Calculated properties

## cubic Si (silicon) [Fd-3m, #227], Si primary knock-on atom (PKA), PKA bonded to 4 Si, 144-atom supercell, T = 0 K, recoil about 3° off [110] and 37° from the direction to a bonded neighbor, impact parameter 0.2 Å with the Si atom 3.8 Å ahead, single trajectory at a PKA energy of 14.3 eV
r2SCAN molecular dynamics results
primary knock-on atom (PKA) kinetic energy E_k at a simulation time of 3.42 fs: 13.51 eV
primary knock-on atom (PKA) kinetic energy E_k at a simulation time of 5.78 fs: 12.11 eV
primary knock-on atom (PKA) kinetic energy E_k at a simulation time of 8.3 fs: 10.17 eV
primary knock-on atom (PKA) kinetic energy E_k at a simulation time of 11.06 fs: 8.30 eV
primary knock-on atom (PKA) kinetic energy E_k at a simulation time of 17.31 fs: 6.88 eV
primary knock-on atom (PKA) kinetic energy E_k at a simulation time of 25.85 fs: 5.25 eV

## C [Fd-3m], recoiling C atom, bonded to 4 C, 184-atom cell at 0 K, kicked along [-1 -0.52 -0.09], 43° from pointing at a bonded neighbour, on a line that passes 0.8 Å from the C atom 2.4 Å ahead, one trajectory after a recoil of 39.1 eV
r2SCAN molecular dynamics results
primary knock-on atom (PKA) kinetic energy E_k at a simulation time of 2.25 fs: 32.75 eV
primary knock-on atom (PKA) kinetic energy E_k at a simulation time of 3.17 fs: 28.33 eV
primary knock-on atom (PKA) kinetic energy E_k at a simulation time of 5.17 fs: 22.29 eV
primary knock-on atom (PKA) kinetic energy E_k at a simulation time of 7.45 fs: 16.90 eV
primary knock-on atom (PKA) kinetic energy E_k at a simulation time of 10.75 fs: 6.72 eV
primary knock-on atom (PKA) kinetic energy E_k at a simulation time of 15.98 fs: 0.36 eV

## Si3N4 (silicon nitride), Si primary knock-on atom (PKA), β-Si3N4 phase, one run, 74 eV primary knock-on atom with 4 bonds to N, 182 atoms, T = 0 K, initial velocity tilted ~3° from [-1010] and at 55° to one of its bond vectors, aimed 0.9 Å off the N atom 3.2 Å ahead
r2SCAN molecular dynamics results
primary knock-on atom (PKA) kinetic energy E_k at a simulation time of 37.54 fs: 3.69 eV
primary knock-on atom (PKA) kinetic energy E_k at a simulation time of 54.43 fs: 0.12 eV
primary knock-on atom (PKA) kinetic energy E_k at a simulation time of 83.56 fs: 0.23 eV
primary knock-on atom (PKA) kinetic energy E_k at a simulation time of 123.54 fs: 1.14 eV
primary knock-on atom (PKA) kinetic energy E_k at a simulation time of 184.74 fs: 0.89 eV
primary knock-on atom (PKA) kinetic energy E_k at a simulation time of 275.5 fs: 0.19 eV

## cubic SiC (silicon carbide) [F-43m, #216], C primary knock-on atom (PKA), primary knock-on atom with 4 bonds to Si, initial kinetic energy 22.6 eV, directed along [1 0.08 0.09], 55° from head-on with a bonded neighbor, aimed 0.5 Å wide of the C atom 4.3 Å ahead, one 184-atom simulation at 0 K
r2SCAN molecular dynamics results
primary knock-on atom (PKA) kinetic energy E_k at a simulation time of 270.63 fs: 0.16 eV

## SiO2, recoiling O atom, α-quartz structure, bonded to 2 Si, 180-atom cell at 0 K, kicked along [0.1 0.09 -0.19 1], 54° from pointing at a bonded neighbour, on a line that passes 1.3 Å from the Si atom 1.0 Å ahead, one trajectory after a recoil of 15.7 eV
r2SCAN molecular dynamics results
primary knock-on atom (PKA) kinetic energy E_k at a simulation time of 2.45 fs: 13.99 eV
primary knock-on atom (PKA) kinetic energy E_k at a simulation time of 4.09 fs: 12.02 eV
primary knock-on atom (PKA) kinetic energy E_k at a simulation time of 5.8 fs: 10.51 eV
primary knock-on atom (PKA) kinetic energy E_k at a simulation time of 8.6 fs: 9.01 eV
primary knock-on atom (PKA) kinetic energy E_k at a simulation time of 12.76 fs: 6.33 eV
primary knock-on atom (PKA) kinetic energy E_k at a simulation time of 18.91 fs: 3.19 eV

## cubic MgO (magnesium oxide) [Fm-3m, #225], O primary knock-on atom (PKA), primary knock-on atom with 6 bonds to Mg, initial kinetic energy 24.8 eV, directed along [-0.24 -0.73 1], 37° from head-on with a bonded neighbor, aimed 0.7 Å wide of the O atom 2.9 Å ahead, one 184-atom simulation at 0 K
r2SCAN molecular dynamics results
primary knock-on atom (PKA) kinetic energy E_k at a simulation time of 29.05 fs: 2.77 eV
primary knock-on atom (PKA) kinetic energy E_k at a simulation time of 41.08 fs: 0.64 eV
primary knock-on atom (PKA) kinetic energy E_k at a simulation time of 63.23 fs: 0.13 eV
primary knock-on atom (PKA) kinetic energy E_k at a simulation time of 92.86 fs: 0.31 eV
primary knock-on atom (PKA) kinetic energy E_k at a simulation time of 141.38 fs: 0.36 eV
primary knock-on atom (PKA) kinetic energy E_k at a simulation time of 208.5 fs: 0.37 eV

## Al2O3 (alumina), O primary knock-on atom (PKA), corundum structure, PKA coordinated by 4 Al, 190-atom supercell, T = 0 K, recoil direction about 3° from [0001] and 49° from the direction to a bonded neighbor, impact parameter 0.3 Å with the O atom 4.3 Å ahead, single trajectory at a PKA energy of 35.7 eV
r2SCAN molecular dynamics results
primary knock-on atom (PKA) kinetic energy E_k at a simulation time of 2.74 fs: 32.88 eV
primary knock-on atom (PKA) kinetic energy E_k at a simulation time of 3.88 fs: 30.33 eV
primary knock-on atom (PKA) kinetic energy E_k at a simulation time of 5.69 fs: 25.44 eV
primary knock-on atom (PKA) kinetic energy E_k at a simulation time of 8.42 fs: 18.29 eV
primary knock-on atom (PKA) kinetic energy E_k at a simulation time of 12.56 fs: 12.59 eV
primary knock-on atom (PKA) kinetic energy E_k at a simulation time of 18.56 fs: 7.27 eV

## Ge [Fd-3m], recoiling Ge atom, bonded to 4 Ge, 144-atom cell at 0 K, kicked about 3° off [100], 52° from pointing at a bonded neighbour, on a line that passes 1.9 Å from the Ge atom 1.5 Å ahead, one trajectory after a recoil of 17.2 eV
r2SCAN molecular dynamics results
primary knock-on atom (PKA) kinetic energy E_k at a simulation time of 59.53 fs: 6.57 eV
primary knock-on atom (PKA) kinetic energy E_k at a simulation time of 89.51 fs: 0.35 eV
primary knock-on atom (PKA) kinetic energy E_k at a simulation time of 133.52 fs: 0.05 eV
primary knock-on atom (PKA) kinetic energy E_k at a simulation time of 201.02 fs: 0.76 eV
primary knock-on atom (PKA) kinetic energy E_k at a simulation time of 297.63 fs: 0.27 eV
primary knock-on atom (PKA) kinetic energy E_k at a simulation time of 446.23 fs: 0.10 eV

## cubic SiGe [F-43m, #216], Ge primary knock-on atom (PKA), struck atom bonded to 4 Si, 27.1 eV transferred, single event, 144 atoms per cell, 0 K, initial momentum ~3° off [110] and 33° off the direction to a bonded atom, Ge lying 3.9 Å downrange at a lateral offset of 0.2 Å
r2SCAN molecular dynamics results
primary knock-on atom (PKA) kinetic energy E_k at a simulation time of 5.31 fs: 25.71 eV
primary knock-on atom (PKA) kinetic energy E_k at a simulation time of 8.05 fs: 23.81 eV
primary knock-on atom (PKA) kinetic energy E_k at a simulation time of 12.42 fs: 19.87 eV
primary knock-on atom (PKA) kinetic energy E_k at a simulation time of 18.9 fs: 16.06 eV
primary knock-on atom (PKA) kinetic energy E_k at a simulation time of 25.92 fs: 13.59 eV
primary knock-on atom (PKA) kinetic energy E_k at a simulation time of 38.96 fs: 5.34 eV

## hexagonal AlN (aluminum nitride) [P63mc, #186], Al primary knock-on atom (PKA), wurtzite structure, bonded to 4 N, 192-atom cell at 0 K, kicked along [0.78 0.11 -0.89 -1], 52° from pointing at a bonded neighbour, on a line that passes 1.0 Å from the Al atom 4.2 Å ahead, one trajectory after a recoil of 42.8 eV
r2SCAN molecular dynamics results
primary knock-on atom (PKA) kinetic energy E_k at a simulation time of 3.22 fs: 39.91 eV
primary knock-on atom (PKA) kinetic energy E_k at a simulation time of 5.17 fs: 36.72 eV
primary knock-on atom (PKA) kinetic energy E_k at a simulation time of 7.2 fs: 33.81 eV
primary knock-on atom (PKA) kinetic energy E_k at a simulation time of 10.77 fs: 29.22 eV
primary knock-on atom (PKA) kinetic energy E_k at a simulation time of 16.22 fs: 23.10 eV
primary knock-on atom (PKA) kinetic energy E_k at a simulation time of 24.41 fs: 7.70 eV

## GaAs [F-43m], recoiling As atom, bonded to 4 Ga, 144-atom cell at 0 K, kicked along [0.32 -0.48 1], 26° from pointing at a bonded neighbour, on a line that passes 1.1 Å from the Ga atom 2.2 Å ahead, one trajectory after a recoil of 17.2 eV
r2SCAN molecular dynamics results
primary knock-on atom (PKA) kinetic energy E_k at a simulation time of 677.38 fs: 0.19 eV
primary knock-on atom (PKA) kinetic energy E_k at a simulation time of 1012.48 fs: 0.41 eV